| formula | case | method | remark | result |
|---|---|---|---|---|
| reaction RhCp(CO)2* + O* → RhCp(CO)* + CO2* on Rh(111) | - | harmonic transition-state theory on optB88-vdW//rev-vdW-DF2 | the same calculation in rev-vdW-DF2 missed its lab check on barriers; an adsorbate's ring lies on the surface, and has nearly left its metal; a lower path, on which other bonds change too, may exist | log10 of the reverse rate constant in s⁻¹ at 300 °C, per site at unit coverages 3.0 |
| hydroxylated wurtzite ZnO(0001), with 5.6 bridging OH per nm² | reaction O-H* + Zn(acac)2 → O-Zn(acac)* + Hacac (first ligand exchange), 1.08 nm² cell | RPBE//r2SCAN+rVV10 | r2SCAN+rVV10 missed its lab check on barriers; the polar slab has an unscreened field | maximum uphill energy along the full pathway through desorption, from any state to any later one 1.37 eV |
| indium phosphide (InP) | complex of a Si substitutional on In and a P vacancy, energetically preferred configuration in each charge state | HSE | the pair may not be bound | thermodynamic transition level ε(+2/+1) relative to the valence band maximum at a hydrostatic volumetric strain of -1.5% 0.537 eV; Ev-referenced +2/+1 charge-state transition energy at -2% biaxial strain in the (001) plane, most favourable orientation 0.354 eV; CTL (+2/+1) from the valence band edge at -1% strain, [110] uniaxial loading, most favourable orientation 0.503 eV; CTL (+2/+1) from the valence band edge at +1% strain, [110] uniaxial loading, most favourable orientation 0.641 eV |
| Ga DB (N_3 back-bonds) with added F near the Si3N4/GaN(1-100) interface | 0.6 Å from interface 1 on the GaN side | HSE | one site in one model; a metastable level; a lower structure may be missing; the passivant also bonds to other atoms; involves a charge at which the stack's own anions bond to each other; the carrier is trapped on other atoms nearby; this method missed its lab check | Fermi level position above the GaN VBM where the stable charge state changes between +2 and +1 0.54 eV |